First-principles data

NiB4O7 (Cmcm), at 300 K by r²SCAN+U => frequency ω at which the normalized cumulative κL of 100 nm grains reaches 50% 157 cm⁻¹, frequency ω at which the normalized cumulative κL of 100 nm grains reaches 90% 463 cm⁻¹
In2CrTeO8 (Cmmm), at 300 K by r²SCAN => lattice contribution to the thermal conductivity along a within one grain of size 100 nm 13 W/mK, b-axis lattice thermal conductivity of a single 100 nm grain 7.4 W/mK, κL along c in a single 100 nm grain 13 W/mK